We ran r2SCAN meta-GGA on GaNi4La2Sb3 [P-4m2] and found that its DOS at EF with SOC is 0.47 per eV per atom.
We ran r2SCAN meta-GGA on the (001) surface plane of Ga3Au4 [I4/mmm] (Ga-terminated, with Au beneath) and found that its average surface stress (fxx + fyy)/2 (positive in tension) is 2.9 N/m.
When interstitial oxygen (O_i) in pre-perovskite TiPbO3 [I4/m] (in the growth that favours it most) is calculated with r2SCAN with HSE06 band edges (remark: further charges may be stable), the defect formation energy at the valence band maximum (q = 0) is 1.60 eV and the defect formation energy at the valence band maximum (q = -2) is 5.15 eV.
We ran r2SCAN with HSE06 band edges on calcium on the gallium site (Ca_Ga) in GaCa6N5 [P63/mcm] and found that its (+3/+2) triple donor level above the valence band is 0.20 eV, its (+3/+2) triple donor level below the conduction band is 1.43 eV, its (+2/0) transition level above the valence band is 0.80 eV, its (+2/0) transition level below the conduction band is 0.83 eV, its (0/−1) acceptor level above the valence band is 0.82 eV and its (0/−1) acceptor level below the conduction band is 0.81 eV.
We ran r2SCAN with HSE06 band edges on a selenium monovacancy (V_Se) in Sc2Se3O10 [P21/c] (site 4e at 0.29 0.1 0.05) and found that its (+2/+1) double donor level above the valence band is 0.18 eV, its (+2/+1) double donor level below the conduction band is 5.48 eV, its (+1/0) donor level above the valence band is 2.14 eV, its (+1/0) donor level below the conduction band is 3.53 eV, its (0/−1) acceptor level above the valence band is 2.54 eV and its (0/−1) acceptor level below the conduction band is 3.12 eV.
We ran r2SCAN+rVV10 on the (010) surface plane of C8H12MnN10O2 [Cc] (H-terminated, with H, H, H, 2 C, NH, N (out of ON2), C, C, H, N, ON (out of ON2), N, Mn and H beneath) and found that its E_surf is 0.4 J/m2.
We ran r2SCAN+rVV10 on the (001) surface plane of SnIn2Se4 [C2/m] (terminated by a half-occupied layer of SnSe2, with In beneath) and found that its Δz of surface Se (positive away from the slab center) is -0.05 Å and its Δz of surface Sn (positive away from the slab center) is -0.22 Å.
We ran r2SCAN meta-GGA on the (11-21) surface of ZrOsGe [P-62m] (ending in 2 Ge over 2 Zr and, on the other side, ending in OsGe over Zr) and found that its mean specific surface energy is 1.83 J/m2 and its mean direction-averaged surface stress (tensile positive) is 1.6 N/m.
We ran r2SCAN with HSE06 band edges on silicon at the arsenic position (Si_As) in Zn4O9As2 [P21/c] (site 4e at 0.0 0.52 0.21, in the growth that favours it most) (remark: further charges may be stable) and found that its formation energy with the Fermi level at midgap is 1.19 eV.
When fluorine at the selenium position (F_Se) in Ga2CaSe4 [Fddd] (site 32h at 0.0 0.09 0.25) is calculated with r2SCAN with HSE06 band edges, the (+1/−1) transition level above the valence band is 1.87 eV and the (+1/−1) transition level below the conduction band is 1.16 eV.
When Cl on O's site in Bi2Ti4O11 [C2/c] (site 8f at 0.18 0.26 0.72, in the growth that favours it most) is calculated with r2SCAN with HSE06 band edges, the defect formation energy at the valence band maximum (q = +1) is -0.76 eV and the defect formation energy at the valence band maximum (q = 0) is 2.83 eV.
When interstitial barium (Ba_i) in Ba2Si3O8 [P21/c] is calculated with r2SCAN with HSE06 band edges (remark: further charges may be stable), the number of unpaired electrons per defect of charge +2 is 0.00 and the number of unpaired electrons per defect of charge +1 is 1.
When tin at the indium position (Sn_In) in InBiTe2 [R3m] (in the growth that favours it most) is calculated with r2SCAN+rVV10 with HSE06 band edges (remark: The perfect crystal gains by a distortion that a defect or a carrier set off in another calculation, so it is probably unstable at 0 K, and these numbers are for the undistorted form), the formation energy with the Fermi level at midgap is 0.14 eV.
When Ga in dilute solid solution in L21 AlMnCo2 is calculated with r2SCAN meta-GGA (remark: it replaces Al), the heat of solution ΔH_sol at the solubility limit is 0.00 eV and the volume difference relative to the pure host is 0.5 Å³ per solute atom.
We ran r2SCAN with HSE06 band edges on lanthanum at the calcium position (La_Ca) in Ca3SeS2 [P-3m1] (site 2d at 1/3 2/3 0.33) and found that its (+1/0) donor level above the valence band is 3.06 eV and its (+1/0) donor level below the conduction band is 0.05 eV.
We ran HSE06 hybrid DFT on O on S's site next to Se on S's site in 2H-MoS2 [P63/mmc] and found that its total spin moment for q = 0 is 0 Bohr magnetons.